DFT results

A chromium interstitial defect (Cr_i) in monoclinic gallium oxide (in the growth that favours it most) was studied in r2SCAN with HSE06 band edges (remark: further charges may be stable), where its E_f(q = 0, E_F = E_VBM) equals 5.40 eV. Within HSE06, F on O's site in Li8PbO6 [R-3] is found to have a (+/0) defect level above the top of the valence band of 3.25 eV, a (+/0) defect level below the bottom of the conduction band of 0.83 eV, a (0/-) defect level above the top of the valence band of 3.30 eV and a (0/-) defect level below the bottom of the conduction band of 0.79 eV. A dilute La solute in Yb5Pb3 [P63/mcm] was studied in r2SCAN (remark: it replaces Yb), where its solution energy referenced to the solute chemical potential at saturation equals 0.27 eV and its solute-induced volume change equals 9.1 Å³ per solute atom. Within RPA+ on HSE06's orbitals, vacancy-assisted diffusion of substitutional fluorine on oxygen sites in zinc oxide (q=+1) (remark: this method missed its lab check) is found to have an energy barrier for diffusion within the (0 0 1) plane of 2.66 eV. Within r2SCAN, the (1 1 0) facet of Th2Ag [I4/mcm] (terminated by a half layer of Th over 2 Ag and, on the other side, terminated by a half layer of Th over 2 Th) is found to have a surface energy averaged over both terminations of 1.25 J m⁻² and a mean direction-averaged surface stress (tensile positive) of 1.3 N/m. Interstitial Cu in chalcopyrite CuGaS2 [I-42d] (in the growth that favours it most) was studied in r2SCAN with HSE06 band edges (remark: further charges may be stable), where its E_f(q = +1, E_F = E_VBM) equals 0.71 eV and its E_f(q = -1, E_F = E_VBM) equals 4.85 eV. Within r2SCAN with HSE06 band edges, a vacant calcium site (Va_Ca) in BaCaO2 [Pnma] (remark: further charges may be stable) is found to have a no-phonon line energy for electron trapping by the defect in charge state -1 of 3.12 eV, a relaxation energy for electron capture in charge state -1 of 0.96 eV, an average phonon energy ⟨ħω⟩ for electron trapping at a defect of charge -1 of 42 meV, a S (Huang–Rhys, lower bound) for e⁻ capture at q = -1 of 22.8, a classical barrier for nonradiative electron capture in the -1 charge state of 1.21 eV and a luminescence peak if a centre of charge -1 captures an electron radiatively of 2.16 eV. Within HSE06, C on N's site next to a vacancy of N in beta-Si3N4 [P63/m] (remark: shallow levels aren't counted) is found to have a maximum stable charge of 2 e and a lowest charge at which the defect is stable of -3 e.